Calculated properties

formula; symmetry; case; theory; result
HfS2; R-3m, rhombohedral; 2D sheet, 2 layers; rVV10; energy of cleavage 0.4 J/m^2
ordered Zr0.25Ti0.75N; I4/mmm, tetragonal; -; DFT-PBEsol; computed band gap 0.0 eV
InTe4Y5; -; (001)-oriented film, about 9 Å thick (on the ordered crystal's own axes); DFT-PBEsol; workfunction 3.3 eV
GaNbZr(100) surface; P4/nmm, tetragonal; 7.6 Å film; DFT-r2SCAN; density of states within about 0.2 eV of the Fermi energy 0.853 states/eV per atom
Co3FePd3(010) surface; Imm2, orthorhombic; 8.9 Å film; EAM (force field); E_surf 1.8 J/m^2
ordered In0.75Ga0.25P0.5Sb0.5; R3m, rhombohedral; neutral Ga-on-In antisite (next to 4 P), 32-atom cell; DFT-PBEsol; density of states within about 0.4 eV of the Fermi energy 0.057 states/eV per atom
Mg2Pt4AlSi3; P-4m2; -; DFT-PBEsol; density of states within about 0.4 eV of the Fermi energy 0.399 states/eV per atom
AcNaPb2S2Se2; Imm2, orthorhombic; -; TASK; harmonic mean of the directional hole effective masses 0.333 mₑ
As3SbTe4Y8; R-3m, rhombohedral; neutral Sb-on-As antisite, 32-atom cell, from the pure elements; DFT-r2SCAN; defect formation energy 1.0 eV
C3Hf2V2(001) surface; C2/m, monoclinic; 5.0 Å film; DFT-HSE06; density of states within about 0.2 eV of the Fermi energy 0.588 states/eV per atom
S4SnTe; P2/m, monoclinic; -; r2SCAN+D3(BJ); atomic volume 24 Å³ per atom
CHfW; P31m, trigonal; neutral native W interstitial, 27-atom cell; DFT-r2SCAN; density of states within about 0.4 eV of the Fermi energy 0.415 states/eV per atom